CdHg3Mg2Te6 in #5
functional: LAK
remark: doubtful: it includes the strain energy of another functional's geometry
energy of mixing from MgHg2Te3 and MgCd2Te3 in the I-4m2 structure: 1.385 meV/atom

Cd3HgMg2Te6 in #5
functional: PBE+D3(BJ)
remark: doubtful: it includes the strain energy of another functional's geometry
energy of mixing from MgHg2Te3 and MgCd2Te3 in the I-4m2 structure: 0.873 meV/atom